First-principles data

Crystal & Space group & Case & Theory & Remark & Result \\
\hline
dried amorphous SiO2, with strained, exposed Si and 1.4 free OH per nm² & - & surface O atom (bonded to H and Si, and to Hf of the adsorbate; 0.2 Å below the adsorbate-free surface's top heavy atom) beside intact adsorbed HfI4, coverage 0.69 per nm² & HSE06 ΔSCF on r2SCAN+rVV10 geometries & its lab check passed, but had no case like this; one small patch, and a learned potential made the glass; the surface is metastable, as it has a lower form; at best metastable, as a reacted form is lower & O 1s BE (vs. E_vac of the adsorbate-free surface, one-point calibration to experiment) 539.36 eV; O 1s core-level shift with respect to the substrate line 1.20 eV \\
HfO₂ (polar orthorhombic, No. 29) doped with Ta on 3.12% of cation sites and N on 1.56% of anion sites & - & zero stress, one Hf₃₁TaO₆₃N special quasirandom structure (SQS) & hybrid DFT (HSE06) & not checked against measurements & a-axis lattice constant 5.244 Å; lattice parameter b 5.029 Å; c-axis length 5.060 Å \\
alpha-Al2O3 & R-3c & interstitial Rh, net spin 1 μB at charge +2 and 2 μB at charge +1 & HISS & - & configuration-coordinate difference ΔQ between the q = +2 and q = +1 equilibrium geometries 1.49 amu^½ Å; largest shift in atomic position between the relaxed +2 and +1 charge states 0.14 Å \\
Si0.5Ge0.5(100)-(2×1), with one Cl on each dimer atom & - & etch step (*Ge)(*Si)GeCl2 + HCl(g) → (*Si)GeCl3 + *GeH (HCl breaking the Ge-Ge back bond; once the site has reacted with 1 HCl), at the Ge that starts bonded to Cl at 2.17, Cl at 2.18, Si at 2.41 and Ge at 2.45 Å, whose 2.45 Å bond breaks, 1.22 nm² cell & RPBE//r2SCAN+rVV10 & r2SCAN+rVV10 missed its lab check on barriers; includes the strain of a crowded layer; one random arrangement of the alloy & intrinsic activation barrier (referenced to the adsorbed reactants) 2.08 eV; energy of the transition state with respect to the infinitely separated reactants 2.16 eV; reverse barrier 1.39 eV; overall activation energy (maximum energy increase from any state to any subsequent state) 2.16 eV \\